DFT results

crystal  space group  case  method  remark  result
TaMn  Pm-3m  (110)-oriented surface, 8.6 Å film  GGA-PBEsol  -  N(E) within ~0.2 eV of EF 0.873 states/eV per atom; near-EF spin polarization -18.45 %; largest on-site spin moment 1.017 μ_B
LaNiIn  P-62m  (10-10)-oriented surface, 12.8 Å film  HSE  -  N(E) within ~0.2 eV of EF 0.644 states/eV per atom
VW  -  slab cut parallel to the (001) plane, about 9 Å thick ({110} on the underlying cubic axes), with Cr for the outermost V  WC  -  N(E) within ~0.2 eV of EF 0.848 states/eV per atom
BaAg2Al2  P4/nmm  (100)-oriented surface, 4.6 Å film  r2SCAN+SOC  -  N(E) within ~0.2 eV of EF 0.521 states/eV per atom
Au3AgSn3  R-3  (10-11)-oriented surface, 12.9 Å film  r2SCAN+SOC  -  N(E) within ~0.2 eV of EF 0.425 states/eV per atom
Ba2CuO3  Immm  (100)-oriented surface, 9.4 Å film  GGA-PBEsol  -  N(E) within ~0.2 eV of EF 0.262 states/eV per atom
TiMoAl2  Imm2  -  optB88-vdW  doubtful: the average over energy may be far from the value at the Fermi level itself, and can even change the other way  N(E) within ~0.2 eV of EF 0.730 states/eV per atom
TiTe4  -  slab cut parallel to the (110) plane, about 14 Å thick, with Se for the outermost Te  r²SCAN  -  N(E) within ~0.2 eV of EF 0.296 states/eV per atom
FrAgF5  C2/m  -  GGA-PBEsol  -  N(E) within ~0.2 eV of EF 0.078 states/eV per atom; modulus of rigidity (Hill average) 8.02 GPa; isotropic Young's modulus in the Voigt–Reuss–Hill (VRH) scheme 21.31 GPa; Poisson's ratio (Hill) 0.328; vL (polycrystal) 2.402 km/s; S-wave velocity of the polycrystalline material 1.215 km/s
ThAu2In  -  (110) film, about 12 Å thick, with Pd for the outermost Au  HSE  -  N(E) within ~0.2 eV of EF 0.395 states/eV per atom
MoZn3  Pm-3m  -  rev-vdW-DF2  -  N(E) within ~0.2 eV of EF 0.247 states/eV per atom; average Fermi velocity 4.784 10⁵ m/s
Pd6BBi2  Fm-3m  (111)-oriented surface, 9.6 Å film  vdW-DF2  doubtful  N(E) within ~0.2 eV of EF 0.518 states/eV per atom
YRu4P2  P42/mnm  (001)-oriented surface, 7.5 Å film  vdW-DF2  -  N(E) within ~0.2 eV of EF 1.060 states/eV per atom
LaIr  P63/mmc  (10-10) surface, 7.7 Å film  TM  -  N(E) within ~0.2 eV of EF 0.472 states/eV per atom
CeCuOTe  P4/nmm  (100)-oriented surface, 4.0 Å film  PBEsol+SOC  -  N(E) within ~0.2 eV of EF 2.087 states/eV per atom; largest on-site spin moment 0.859 μ_B; highest atom-resolved orbital moment mL in absolute value 1.033 μ_B
Y4Ga2N  -  slab cut parallel to the (001) plane, about 15 Å thick (on the ordered crystal's own axes), with In for the outermost Y  GGA-PBEsol  doubtful  N(E) within ~0.2 eV of EF 0.373 states/eV per atom
LaYPt2  Amm2  (010) surface, 7.6 Å film  r2SCAN+D3(BJ)-ATM  -  N(E) within ~0.2 eV of EF 0.700 states/eV per atom
Mg5In4Al  P4/mmm  -  r²SCAN  -  N(E) within ~0.2 eV of EF 0.341 states/eV per atom
YB  Cmcm  (100)-oriented surface, 3.5 Å film  LDA  doubtful  N(E) within ~0.2 eV of EF 0.702 states/eV per atom
NbWSi2C4  P3m1  (11-20) surface, 7.8 Å film  HISS  -  N(E) within ~0.2 eV of EF 0.171 states/eV per atom
MnFeNiGa  F-43m  (110)-oriented surface, 6.0 Å film  r²SCAN  -  N(E) within ~0.2 eV of EF 0.706 states/eV per atom; near-EF spin polarization -38.06 %; largest on-site spin moment 3.706 μ_B
Rh5Si3  Pbam  (010)-oriented surface, 5.1 Å film  r²SCAN  -  N(E) within ~0.2 eV of EF 0.633 states/eV per atom
Ag6Al  I4/mmm  (101)-oriented surface, 8.7 Å film  HSE  doubtful  N(E) within ~0.2 eV of EF 0.266 states/eV per atom
Ti2AgAl3  Cmmm  -  r2SCAN+SOC  -  N(E) within ~0.2 eV of EF 0.445 states/eV per atom
Y4PdCu2Zn  -  slab cut parallel to the (11-20) plane, about 7 Å thick ({110} on the underlying cubic axes), with Au for the outermost Cu  GGA-PBEsol  -  N(E) within ~0.2 eV of EF 0.847 states/eV per atom
Sc2VC2  C2/c  (110)-oriented surface, 9.1 Å film  OFR2  -  N(E) within ~0.2 eV of EF 0.739 states/eV per atom
Ag7Cu2  P-1  (100) surface, 9.6 Å film  r²SCAN  doubtful: a label or description may not fit the structure that was computed  N(E) within ~0.2 eV of EF 0.313 states/eV per atom
Ti5Se4  I4/m  -  MS-PBEl  -  N(E) within ~0.2 eV of EF 0.716 states/eV per atom
ZrTi6Sb6  P6/mmm  (10-11) surface, 8.6 Å film  GGA-PBEsol  -  N(E) within ~0.2 eV of EF 0.905 states/eV per atom
Ru4GeSi3  P4/mmm  (110) surface, 4.1 Å film  GGA-PBEsol  -  N(E) within ~0.2 eV of EF 0.866 states/eV per atom
Ti2TaBi  P4/mmm  (110)-oriented surface, 7.4 Å film  HSE  -  N(E) within ~0.2 eV of EF 0.708 states/eV per atom
TaRh2Al  -  slab cut parallel to the (110) plane, about 10 Å thick, with Sn for the outermost Al  HISS  -  N(E) within ~0.2 eV of EF 0.448 states/eV per atom